Computed values

1. free-standing (001) slab of antipolar orthorhombic (Pbca) ZrO2 with 6 cation layers, 5 adsorbed H2O per face per 53 Å² surface unit cell, indices based on a 10.1 × 5.3 × 5.1 Å unit cell: r2SCAN+rVV10 (remark: not checked against measurements; some molecules are loosely bound and turn easily; sensitive to the arrangement of H; the k-mesh can miss a band edge) ionization potential (IP) at the face with the higher vacuum level 6.59 eV, E_vac − E_VBM at the surface with the lower E_vac 5.55 eV, electron affinity χ on the side with the higher vacuum level 2.21 eV, electron affinity of the surface with the lower vacuum level 1.17 eV, calculated VBM–CBM gap (counting any surface states) 4.38 eV
2. M-phase (P21/c) HfO2 (-111) film with 8 layers of metal ions and vacuum on both sides, 4 H2O adsorbed on each surface per 44 Å² cell: one-shot HSE06 on r2SCAN+rVV10 orbitals and geometries (remark: this method missed its lab check; some molecules are loosely bound and turn easily; sensitive to the arrangement of H; the k-mesh can miss a band edge) bulk-referenced ionization potential (average of the two surfaces) 6.21 eV
3. a free-standing (111) film of 5 cation layers cut from polar orthorhombic (Pca21) Hf0.5Zr0.5O2, polar axis c, Hf and Zr in alternate planes, at +3% biaxial strain, with 1 × (OH⁻ added on the positive face and H⁺ added on the negative face) per 48 Å² cell: one-shot HSE06 on r2SCAN+rVV10 orbitals and geometries (remark: not checked against measurements; sensitive to the arrangement of H; the k-mesh can miss a band edge) ionization potential (IP) on the positive-polarization side 7.69 eV, ionisation energy at the polarisation's negative face 6.76 eV, electron affinity (positive polarization face) 2.22 eV, electron affinity of the negative polar surface 1.28 eV, calculated VBM–CBM gap (counting any surface states) 5.48 eV